First-principles data

Q: What does DFT (PBEsol) give for Rh(111) under 3% of biaxial tension?
A: The d-band centre of top-layer Rh relative to the Fermi level is -1.69 eV.

Task: estimate the RPBE on r2SCAN+rVV10 geometries result for single Al atom on freestanding 1H-WSe<sub>2</sub> monolayer with an Se divacancy formed by removing the top and bottom Se atoms of one column (remark: the same calculation in r2SCAN+rVV10 missed its lab check).
Answer: binding energy (at its deepest site, against the free atom, positive if bound) 1.47 eV, energy relative to the free atom (at the transition state for passing through) 0.53 eV, energy relative to an adatom on the pristine sheet (at its deepest site) -1.09 eV and energy relative to an adatom on the pristine sheet (at the transition state for passing through) 0.91 eV

Task: estimate the HISS result for N_O in amorphous In-Ga-Zn-O (In:Ga:Zn = 2:1:2) (at an O site originally bonded to Zn at 2.03 Å, Zn at 2.08 Å, In at 2.11 Å, In at 2.25 Å) (remark: a learned potential made the glass; not checked against measurements, and a related check on crystals missed; a single hole may be bound too weakly; one site in one model).
Answer: effective correlation energy U 0.38 eV

Q: What does scalar-relativistic MP2 give for an isolated pair of neutral N and Cu atoms (lowest electronic state found, classical scattering by the repulsive part of the potential, by centre-of-mass energy) (remark: not checked against measurements)?
A: The momentum-transfer cross section (at 100 eV) is 2.02 Å², the momentum-transfer cross section (at 300 eV) is 1.15 Å², the momentum-transfer cross section (at 1000 eV) is 0.568 Å² and the momentum-transfer cross section (at 3000 eV) is 0.243 Å².

Q: What does DFT (r2SCAN) give for La-for-Hf substitution in a monoclinic HfO<sub>2</sub>(001) stack with TaC(001) electrodes on both sides (8.4 Å from the electrode's outer plane at interface 1, in the monoclinic HfO2, at a site bonded to 7 O, 7.5×10¹³ per cm²) (remark: one site in one model)?
A: The charge state at the electrode's Fermi level is -1 e, the number of Bader electrons that the electrode gains from the defect is -0.35, the Bader charge of the La atom is 2.15 e and the length of the La atom's shortest bond, to O is 2.23 Å.

Task: estimate the r2SCAN+rVV10 result for Ni on Se's site in free-standing monolayer InSe.
Answer: most stable charge with Fermi level in mid gap 0.00 e

Q: What does DFT (r2SCAN) give for an O atom (bonded to 4 In; to 3 In without the defect; 3.28 Å from the defect) at an O vacancy (charge 0; the missing O was bonded to 3 In; nearest metals In at 1.6 Å, In at 2.0 Å, In at 2.2 Å, Ga at 3.0 Å and Zn at 3.2 Å) in amorphous multicomponent oxide with In, Ga and Zn cations in a mole ratio of 4:2:3 (remark: such values missed their lab check; a learned potential made the glass)?
A: The quadrupole coupling C_Q of ¹⁷O is 2.32 MHz and the field-gradient asymmetry η is 0.34.

Q: What does ωB97M-V/SMD//B3LYP-D4 with no outer waters give for [SnF<sub>3</sub>(OH)<sub>3</sub>]²⁻ in aqueous solution (octahedral, singlet)?
A: The intrinsic atomic orbital charge on Sn is 2.01 e, the mean intrinsic atomic orbital charge per F ligand is -0.72 e, the mean intrinsic atomic orbital charge per hydroxide ligand is -0.62 e and the intrinsic atomic orbital charge on the most positive H is 0.380 e.